Simulation summary

We ran LDA on a (100) slab of Al2 Ga1 P3 in No. 119 (3.9 Å thick film) and found that its ionization energy is 5.94 eV. When zinc-blende GeC in F-43m is calculated with r2SCAN, the longitudinal wave speed c_L in a polycrystal is 8.369 km/s, the speed of sound (shear waves, polycrystal) is 5.230 km/s and the Debye temperature Θ_D from the average sound velocity is 747.6 K. We ran PBE on neutral P on the Ag site (PAg) in Ag1 Au1 P2 Sr2 in No. 187 (calculated in a cell of 24 atoms) and found that its mean density of states in a window of roughly ±0.4 eV centred on E_F is 0.129 states/eV per atom. When ordered Sc₀.₇₅In₀.₂₅N in No. 13 is calculated with HSE06, the theoretical band gap is 2.21 eV. When Sb on the Mo site (SbMo) in Mo1 S2 Te2 W1 in No. 8 (1-in-6 replacement) is calculated with r²SCAN+D3(BJ), the total magnetic moment per cell is 1 Bohr magnetons and the maximum site-projected spin moment is 0.253 Bohr magnetons. We ran PBE on vanadium on the Zr site in ordered Zr₀.₂₅Ti₀.₇₅N in No. 65 (1-in-4 replacement) and found that its substitution energy is 1.21 eV. When a two-dimensional crystal of Ge1 S2 Se2 Sn1 in No. 6 (3L) is calculated with PBE0@PBE (remark: doubtful), the ionization energy is 6.32 eV. We ran PBE+D3(BJ) on Hf1 S4 Sn1 in No. 8 and found that its average volume per atom is 22.3 Å³ per atom.